DFT results

With harmonic transition-state theory on optB88-vdW//rev-vdW-DF2, we obtain for HCOOH* → CHOH* + O* on Mo(321) precovered with 2.7 CH₂CHCH₂/nm² (surface cell area 1.11 nm²) (remark: the same calculation in rev-vdW-DF2 missed its lab check on clean surfaces' barriers; any barrier to entering the layer is left out) a base-10 logarithm of the reaction probability per incident gas molecule at 300 °C, if not blocked by the layer of 0.0.
Calculations on the reaction HCOOH* → HCOO* + H* on Ru(10-15) precovered with 2.2 TMM per nm² (1.35 nm² cell, tmm: trimethylenemethane) with harmonic transition-state theory on r2SCAN+rVV10//rev-vdW-DF2 (remark: the same calculation in rev-vdW-DF2 missed its lab check on clean surfaces' barriers; the layer has a lower arrangement that the search missed; the barrier may be too high, as the path starts above the reactants' lowest state; counts from the reactant's rearranged layer; the top may be too high, as its layer is in a higher form than the reactant's; the search may have missed a lower arrangement of the layer; any barrier to entering the layer is left out) yield a base-10 logarithm of the reaction probability per incident gas molecule at 300 °C, if not blocked by the layer of 0.0.
With harmonic transition-state theory on rev-vdW-DF2, we obtain for the elementary step Rh(CH₂CHCH₂)₃* → Rh(CH₂CHCH₂)₂* + CH₂CHCH₂* on Rh(111) in the presence of 1.9 preadsorbed CH₂CHCH₂ per nm² (surface cell area 1.57 nm²) (remark: this method missed its lab check on clean surfaces' barriers; the barrier may be far too high, as the path may not begin at the reactant's lowest pose; any barrier to entering the layer is left out; DFT didn't follow the whole path; may be too fast, as any rise to the separated fragments isn't counted) a base-10 logarithm of the reaction probability per incident gas molecule at 300 °C, if not blocked by the layer of 0.0.
Calculations on the reaction Ir(EtCp)(CO)2* → Ir(cyclo[C(CHCH3)CHCHCHCH])(CO)2* + H* on Ir(111) precovered with 5.6 NH per nm² (1.61 nm² cell) with harmonic transition-state theory on rev-vdW-DF2 (remark: this method missed its lab check on clean surfaces' barriers; the layer has a lower arrangement that the search missed; the layer rearranges into a higher form than its reference, and a lower one may exist; the search may have missed a lower arrangement of the layer; may be too fast, as any rise to the separated fragments isn't counted) yield a base-10 logarithm of the reaction probability per incident gas molecule at 300 °C, if not blocked by the layer of 0.0.